Formula; Space group; Case; Functional; Remark; Net spin on the atom (in its Voronoi cell) [electrons]
HfO2; Pca21; F on O's site next to Ti on Hf's site, charge -1, spin 1, on the O site with 3 Hf at a mean 2.10 Å, about C1 symmetry, nucleus: O with 3 Hf at 2.10 to 2.16 Å and 1 Ti at 2.19 Å, 2.19 Å from the atom with the most spin; r2SCAN on HSE06 geometries; the electron may be partly the host's own; 0.039
zinc blende CSi; -; Al_Si-B_C, 3C polytype, charge -1, spin 1/2, about C3v symmetry, nucleus: Si with 4 C at 1.87 to 1.89 Å, 4.66 Å from the atom with the most spin, mean of 3 alike; PBEsol on HSE06 geometries; -; 0.007